DFT results

crystal  case  functional  e²qQ/h for ⁶⁹Ga [MHz]  asymmetry parameter of the electric-field-gradient (EFG) tensor  Voronoi spin population of the atom [electrons]  integrated s spin density inside the atomic PAW sphere [electrons]  net p-electron spin within the atom's projector augmented-wave sphere [electrons]
gallium(III) nitride  substitutional Mg on the Ga site paired with substitutional Ca on the Ga site, charge -1, spin 1/2, about Cs symmetry, nucleus: Ga with 4 N at 1.94 to 1.95 Å, 3.35 Å from the atom with the most spin  HSE06 hybrid DFT  4.03  0.15  -0.002  -0.001  -0.001